DFT results

Calculations on the elementary step CH3OH* + F* ⟶ CH3O* + HF* on F-precovered Mo(321) at 10.8 F per nm² (1.11 nm² surface supercell) with rev-vdW-DF2 yield an O-H separation at the saddle point for the dissociating bond of 1.14 Å, a length of the forming H-F bond in the transition state of 1.24 Å, a ν‡ (magnitude of the imaginary frequency, fixed slab) of 244 cm⁻¹, a q_Bader(ads) at the TS of -0.58 e and an E_ZPE(TS) − E_ZPE(IS) of -0.10 eV.
Calculations on the reaction H2O* + O* → 2 OH* on Al/Rh-terminated RhAl(110) precovered with 6.9 Al(CH3) per nm² (1.01 nm² cell) with rev-vdW-DF2 (remark: the surface itself rearranges; the layer rearranges into a higher form than its reference, and a lower one may exist) yield an O-H separation at the saddle point for the dissociating bond of 1.17 Å, a length of the forming H-O bond in the transition state of 1.32 Å, a ν‡ (magnitude of the imaginary frequency, fixed slab) of 890 cm⁻¹, a q_Bader(ads) at the TS of -1.45 e and an E_ZPE(TS) − E_ZPE(IS) of -0.04 eV.
With rev-vdW-DF2, we obtain for CH3OH* → CH3O* + H* on Ru(0001) with 1.3 hfac ligands per nm² preadsorbed (1.59 nm² cell, hfac: hexafluoroacetylacetonate) (remark: the barrier may be too high, as the path starts above the reactants' lowest state) an O-H separation at the saddle point for the dissociating bond of 1.43 Å, a ν‡ (magnitude of the imaginary frequency, fixed slab) of 1169 cm⁻¹, a q_Bader(ads) at the TS of -0.30 e and an E_ZPE(TS) − E_ZPE(IS) of -0.24 eV.
With rev-vdW-DF2, we obtain for H transfer from CH3OH* to Me-amd* to form HMe-amd* and CH3O* on Co(0001) (HMe-amd: N,N'-dimethylacetamidine, Me-amd: N,N'-dimethylacetamidinate) an O-H separation at the saddle point for the dissociating bond of 1.16 Å, a length of the forming N-H bond in the transition state of 1.32 Å, a ν‡ (magnitude of the imaginary frequency, fixed slab) of 457 cm⁻¹, a q_Bader(ads) at the TS of -0.58 e and an E_ZPE(TS) − E_ZPE(IS) of -0.10 eV.